First-principles data

| Crystal | Space group | System | Theory | Result |
|---|---|---|---|---|
| PdLaSb | F4̄3m | - | PBEsol | mean atomic volume 25.6 Å³ per atom |
| AgAuCl4 | C2/c | -1% biaxial strain in the (001) plane | HSE06+D3(BJ) | theoretical energy band gap 1.93 eV |